We ran r2SCAN+rVV10 on a Pbcn HfO₂ (101) slab in vacuum (12 cation layers) (indices based on a 4.9 × 5.7 × 5.2 Å unit cell, bare surfaces) (remark: not checked against measurements) and found that its γ_surf (mean of both faces) is 1.94 J/m2, its excess energy over the monoclinic bulk crystal (space group P21/c) is 532.9 meV per cation, its E_rel of the parent crystal (reference: bulk monoclinic P21/c) is 120.4 meV per cation and its absolute vacuum-level difference between the two surfaces is 0.00 eV.

We ran HSE06 on r2SCAN+rVV10 geometries on a t-ZrO₂ (100) slab in vacuum (P42/nmc, 8 cation layers) (indices referred to a 3.6 × 3.6 × 5.2 Å cell, 1 × (2 N substituting for 3 O) per 37 Å² surface cell on each side) (remark: not checked against measurements; it may have no barrier to the lower form; only metastable) and found that its γ_surf (mean of both faces, relative to the crystal and free NH3 and H2O at 0 K) is 3.12 J/m2, its relative energy ΔE with the bulk m-phase (P21/c) and isolated NH₃ and H₂O at 0 K as reference states is 1006.9 meV per cation and its absolute vacuum-level difference between the two surfaces is 0.00 eV.

We ran r2SCAN+rVV10 on a slab model of the orthorhombic Pca21 Hf₀.₅Zr₀.₅O₂ (010) surface (free-standing, 6 cation layers) (polar c axis, layer-by-layer Hf/Zr ordering, no adsorbates) (remark: not checked against measurements) and found that its γ_surf (mean of both faces) is 2.20 J/m2, its excess energy over the monoclinic bulk crystal (space group P21/c) is 647.0 meV per cation, its E_rel of the parent crystal (reference: bulk monoclinic P21/c) is 38.7 meV per cation and its absolute vacuum-level difference between the two surfaces is 0.00 eV.